Computed values

roquesite (CuInS2) by HSE06 + SOC -> intrinsic conductivity normalised by the relaxation time τ at 900 K 0.0050 ×10¹⁸ per Ω m s
KGe3TaO9 in P-6c2 by r2SCAN -> vibrational frequency with the highest IR intensity 782 cm⁻¹, I_IR of the strongest band 3810 km/mol, ΣI_IR 11936 km/mol, ω_LO,max 934 cm⁻¹
Cu2InAlSe3S in P1 by r²SCAN + SOC (remark: The undoped crystal's own electrons and holes change the coefficient by 10 μV/K or more up to 10¹⁹ per cm³ at 900 K, and the second set's often at heavier doping and lower temperature too. Those values hang on the gap, and on giving electrons and holes the same relaxation time. r2SCAN usually makes a gap too narrow. HSE06 gives these bands a gap of 1.55 eV) -> intrinsic Seebeck coefficient along the direction of highest electrical conductivity at 600 K -467 μV K⁻¹, intrinsic Seebeck coefficient along the direction of highest electrical conductivity at 900 K -330 μV K⁻¹, S (undoped, second-best conducting axis, 600 K) -515 μV K⁻¹, S (undoped, second-best conducting axis, 900 K) -340 μV K⁻¹, undoped Seebeck coefficient along the third-best conducting direction at 600 K -521 μV K⁻¹, undoped Seebeck coefficient along the third-best conducting direction at 900 K -328 μV K⁻¹
La3MnGa5O14 in P321, at 300 K by r²SCAN+U -> median MFP of heat-carrying phonons 5.3 nm, thermal-conductivity-weighted median phonon group velocity 2.4 km/s, median lifetime of the phonons responsible for heat conduction 2.2 ps
AuSc3O6 in P-1 by r2SCAN -> averaged Au self-IFC 496 N/m, averaged Sc self-IFC 223 N/m, averaged O self-IFC 208 N/m
Ba2TeO5 in C2/c, free carriers (electrons) by r²SCAN + SOC -> largest ratio of power factor to scattering time at room temperature 3.1 ×10¹⁰ W/(m K² s), largest ratio of power factor to scattering time at 600 K 8.0 ×10¹⁰ W/(m K² s), largest ratio of power factor to scattering time at 900 K 14 ×10¹⁰ W/(m K² s)
BaLaCrTiO6 in F-43m by r²SCAN+U (remark: has imaginary modes; without LO-TO splitting) -> highest phonon wavenumber at q = 0 (without LO–TO splitting) 779 cm⁻¹
fluorite-type CoSi2 in Fm-3m by r2SCAN -> mean linear CTE at room temperature 8.2 10⁻⁶/K, mean α_L (300–1000 K) 9.4 10⁻⁶/K, direction-averaged linear thermal expansivity at room temperature from a full quasi-harmonic calculation 8.5 10⁻⁶/K, electronic thermal expansion coefficient α_el 0.1 10⁻⁶/K, thermodynamic Gruneisen parameter (300 K) 1.68, thermal pressure slope α_V·K_T at room temperature 4.7 MPa/K; vs lab value: linear thermal expansion coefficient = 10.04 10⁻⁶/K